crystal, symmetry, functional, hole mass (harmonic mean over directions) [m_e]
InGa4Sb5, I-4, r2SCAN, 0.054